Simulation summary

1. Bi2CuF11 (P-1): DFT (r2SCAN) magnetic moment on the copper atom 0.96 μ_B
2. RbLa9Ir4O24 (I4/m): DFT (r2SCAN) maximum sphere-projected spin moment 0.81 μ_B, stabilization energy of the best altermagnetic state over the best competing magnetic state -0.4 meV per magnetic atom